Mg6IrZn (space group I4/mmm), substitutional Cd on the Zn site (Cd_Zn), 1 in 9
functional: r2SCAN
cell length a: 4.541 Å
c-axis lattice parameter: 14.60 Å
average distance from the dopant site to its 8 nearest neighbors: 2.804 Å
per-atom volume change ΔV/V_0: 0.389 %

Sr2MgIn3Al4 (space group P-4m2), Sn substituting for Al (site 1 of 3), 1 in 16
functional: r2SCAN
cell length a: 4.626 Å
c-axis lattice parameter: 11.85 Å
average distance from the dopant site to its 4 nearest neighbors: 2.924 Å
per-atom volume change ΔV/V_0: 1.275 %

ilmenite-type LiNbO3 (space group R-3), substitutional Se on the Nb site (Se_Nb), 1 in 8
functional: HSE06
cell length a: 5.186 Å
c-axis lattice parameter: 14.39 Å
average distance from the dopant site to its 6 nearest neighbors: 1.999 Å
per-atom volume change ΔV/V_0: 0.207 %

YPt2Ge2 (space group Cmme), substitutional As on the Ge site (As_Ge) (4-fold site), 1 in 12
functional: PBEsol
cell length a: 5.896 Å
length of lattice vector b: 5.945 Å
c-axis lattice parameter: 10.36 Å
average distance from the dopant site to its 4 nearest neighbors: 2.518 Å
per-atom volume change ΔV/V_0: 0.351 %

CsK2InCl6 (space group R3), substitutional Sr on the K site (Sr_K) (site 2 of 2), 1 in 6
functional: HSE06
cell length a: 7.830 Å
c-axis lattice parameter: 20.21 Å
average distance from the dopant site to its 6 nearest neighbors: 2.938 Å
per-atom volume change ΔV/V_0: 1.404 %

Cs2ThCl6 (space group Fm-3m)
functional: r2SCAN
cell length a: 10.83 Å

HfMoNi6 (space group P-6m2), substitutional Mn on the Ni site (Mn_Ni) (site 1 of 2), 1 in 18
functional: r2SCAN
cell length a: 5.159 Å
c-axis lattice parameter: 4.198 Å
average distance from the dopant site to its 12 nearest neighbors: 2.561 Å
per-atom volume change ΔV/V_0: 0.070 %

Cr4FeIr4 (space group Imm2)
functional: r2SCAN
cell length a: 3.659 Å
length of lattice vector b: 7.831 Å
c-axis lattice parameter: 7.924 Å
average nearest-neighbor distance around Cr (CN = 12): 2.610 Å